First-principles data

Si migration along the Si⁰–Si²⁺–O path at the Si(001)/SiO$_{2}$ interface (model A, entry 7, Si–Si = 2.40 Å, ∠Si–O–Si = 136°) / HSE06 / formation energy relative to the atom in crystalline Si 3.24 eV / energy change in the hop -0.328 eV / migration barrier 0.826 eV
C migration along S–Si⁴⁺–O (S substituting for O) at the Si(001)/SiO$_{2}$ interface under -3.0% strain (model B, around site 11, Si–O–Si angles 138° and 134°) / PET-MAD (a learned potential) / formation energy relative to the atom in crystalline Si 3.92 eV / energy change in the hop -0.861 eV
interfacial C in -4.0%-strained Si(110)/SiO$_{2}$ (hop path Si⁰→Si³⁺→O, model A, entry #8: r(Si–Si) = 2.34 Å, θ(Si–O–Si) = 134°) / PET-MAD (a learned potential) / formation energy relative to the atom in crystalline Si 0.453 eV / energy change in the hop 4.09 eV
N hopping along Si⁴⁺-O-Si⁴⁺ in amorphous SiO2, model A (across 1: Si-O-Si 119°) / HSE06 / formation energy relative to the atom in crystalline Si 2.76 eV / energy change in the hop 0.0527 eV / migration barrier 0.836 eV
Ge hopping along O-Si⁴⁺-O at a Si(110)/SiO2 interface, model D (around 28: Si-O-Si 158° and 135°) / HSE06 / formation energy relative to the atom in crystalline Si 4.59 eV / energy change in the hop -0.729 eV / migration barrier 0.274 eV
Sn hopping along Si⁴⁺-O-Si⁴⁺ in amorphous SiO2 with an oxygen vacancy (across 27: Si-O-Si 132°) / PET-MAD (a learned potential) / formation energy relative to the atom in crystalline Si 1.43 eV / energy change in the hop -0.345 eV
boron diffusion along the Si²⁺-O-Si³⁺ bridge (site 19, bond angle 148°) in model B of the SiO$_{2}$/Si(001) interface at a strain of -1.2% / HSE06 (VASP, on relaxed structures) / formation energy relative to the atom in crystalline Si 3.11 eV / energy change in the hop 0.491 eV
K migrating along O-Si⁴⁺-O in a-SiO$_{2}$ (model D, around site 21, Si-O-Si angles 117° and 128°) / PET-MAD (a learned potential) / formation energy relative to the atom in crystalline Si -4.61 eV / energy change in the hop -0.264 eV
arsenic diffusion via Si⁰–Si²⁺–O at the -2.0% strained Si(111)/SiO$_{2}$ interface (model A, entry 8, d(Si–Si) = 2.41 Å, ∠Si–O–Si = 130°) / PET-MAD (a learned potential) / formation energy relative to the atom in crystalline Si 2.54 eV / energy change in the hop 1.20 eV
elementary sodium diffusion step from O to O past Sb occupying the Si(IV) position in noncrystalline SiO$_{2}$ (structural model D, site 16, Si-O-Si bridges of 115° and 123°) / r²SCAN (CP2K, relaxed) / formation energy relative to the atom in crystalline Si -5.46 eV / energy change in the hop 0.121 eV
S hopping along O-Si⁴⁺-O at a Si(001)/SiO2 interface, model A (around 10: Si-O-Si 134° and 118°) / HSE06 (VASP, on a learned potential's structure) / formation energy relative to the atom in crystalline Si 1.36 eV / migration barrier 1.05 eV
S diffusion along the Si²⁺-O-Ge path with Ge on the Si⁴⁺ site in Si(001)/SiO$_{2}$ interface model A (across 15, Si-O-Si bond angle 142°) / HSE06 / formation energy relative to the atom in crystalline Si 1.15 eV / energy change in the hop -0.183 eV
As hopping along Si³⁺-O-Sn(for Si³⁺) at a Si(110)/SiO2 interface, model A (across 29: Si-O-Si 150°) at +0.7% strain / PET-MAD (a learned potential) / formation energy relative to the atom in crystalline Si 3.89 eV / energy change in the hop -0.925 eV
Si hopping along C(for Si²⁺)-NH(for O)-Si⁴⁺ at a Si(001)/SiO2 interface, model A (across 19: Si-O-Si 144°) / HSE06 / formation energy relative to the atom in crystalline Si 2.06 eV / energy change in the hop 1.42 eV
hydrogen atom moving along the P–Si⁴⁺–CH$_{2}$ linkage, with phosphorus in place of one oxygen atom and CH$_{2}$ in place of another, in model E of amorphous SiO$_{2}$ (around site 31, Si–O–Si bond angles of 120° and 120°) / PET-MAD (a learned potential) / formation energy relative to the atom in crystalline Si -2.40 eV / migration barrier 2.63 eV
calcium diffusion step along an O-Si⁴⁺-O unit in +2.0%-strained amorphous SiO$_{2}$ (structure A, around site 110, 150° and 144° Si-O-Si bridges) / HSE06 / formation energy relative to the atom in crystalline Si -0.771 eV / energy change in the hop -0.322 eV / migration barrier 2.02 eV